DFT results

When Ba3Lu2O5S [P4/mmm, no. 123] is calculated with r2SCAN shifted to the HSE06 gap, the n_⊥c (λ = 589 nm) is 2.09 and the index of refraction along c at a wavelength of 589 nm is 2.13.
When Rb2TiHF7 [P21/m] is calculated with r2SCAN shifted to the HSE06 gap, the principal refractive index at 589 nm (axis inclined 3° to c) is 1.46, the refractive index n_b at 589 nm is 1.47 and the refractive index (589 nm, nearly ⊥ bc plane) is 1.49.
We ran r2SCAN+rVV10 shifted to the HSE06 gap on GdTmAg2Te4 [Cmm2, no. 35] and found that its a-axis refractive index at 589 nm is 3.88, its refractive index n_b at 589 nm is 3.89 and its index of refraction along c at a wavelength of 589 nm is 3.79.
When Ca2CoNpO6 [P21/c, no. 14] is calculated with r2SCAN+U shifted to the HSE06 gap, the principal refractive index at 589 nm (axis inclined 7° to c) is 2.25, the refractive index n_b at 589 nm is 2.27 and the refractive index (589 nm, nearly ⊥ bc plane) is 2.27.
When BaSr2S3 [Immm, no. 71] is calculated with r2SCAN+rVV10 shifted to the HSE06 gap, the a-axis refractive index at 589 nm is 2.16, the refractive index n_b at 589 nm is 2.17 and the index of refraction along c at a wavelength of 589 nm is 2.17.
We ran r2SCAN shifted to the HSE06 gap on EuYAl6(BO3)8 [C2, no. 5] and found that its principal refractive index at 589 nm (axis inclined 16° to c) is 1.67, its refractive index n_b at 589 nm is 1.78 and its n(589 nm) at 29° from the a axis is 1.79.
We ran r2SCAN+rVV10 shifted to the HSE06 gap on K2ZnGeS4 [I-4, no. 82] and found that its n_⊥c (λ = 589 nm) is 2.26 and its index of refraction along c at a wavelength of 589 nm is 2.12.
When KDySiS4 [P21] is calculated with r2SCAN shifted to the HSE06 gap, the refractive index approximately perpendicular to (001) at a wavelength of 589 nm is 2.15, the refractive index n_b at 589 nm is 2.20 and the n(589 nm) at 4° from the a axis is 2.25.
We ran r2SCAN+U shifted to the HSE06 gap on TlIn2WF8 [C2/m, no. 12] and found that its principal refractive index at 589 nm (axis inclined 7° to c) is 0.68, its refractive index n_b at 589 nm is 1.81 and its refractive index (589 nm, nearly ⊥ bc plane) is 1.91.
We ran r2SCAN+rVV10 shifted to the HSE06 gap on C28H26CuN4O10 [P-1, no. 2] and found that its refractive index at 589 nm in a direction 38° from the b axis is 1.61, its principal refractive index at 589 nm (axis inclined 47° to c) is 1.68 and its n(589 nm) at 36° from the a axis is 1.86.
When schoenite (K2Mg(SO4)2·6H2O) is calculated with r2SCAN shifted to the HSE06 gap, the refractive index (589 nm, nearly ⊥ bc plane) is 1.49, the refractive index n_b at 589 nm is 1.49 and the principal refractive index at 589 nm (axis inclined 3° to c) is 1.50. As measured, it has a refractive index of 1.4629 (picromerite, at 589 nm).
We ran r2SCAN shifted to the HSE06 gap on AgSbAsO6 [C2/c, no. 15] and found that its refractive index n_b at 589 nm is 2.43, its principal refractive index at 589 nm (axis inclined 43° to c) is 2.65 and its n(589 nm) at 45° from the a axis is 5.35.
When chalcopyrite AgInS2 [I-42d] is calculated with r2SCAN shifted to the HSE06 gap, the n_⊥c (λ = 589 nm) is 2.71 and the index of refraction along c at a wavelength of 589 nm is 2.58. When it is measured, the refractive index is 2.5 (chalcopyrite).
When Cu2BeSnTe4 [I-4, no. 82] is calculated with r2SCAN+rVV10 shifted to the HSE06 gap, the n_⊥c (λ = 589 nm) is 2.97 and the index of refraction along c at a wavelength of 589 nm is 2.88.
When HfSnTe3 [Pnma, no. 62] is calculated with r2SCAN+rVV10 shifted to the HSE06 gap, the a-axis refractive index at 589 nm is 4.68, the refractive index n_b at 589 nm is 3.64 and the index of refraction along c at a wavelength of 589 nm is 4.65.
We ran r2SCAN shifted to the HSE06 gap on RbNbF6 [R-3, no. 148] and found that its n_⊥c (λ = 589 nm) is 1.53 and its index of refraction along c at a wavelength of 589 nm is 1.55.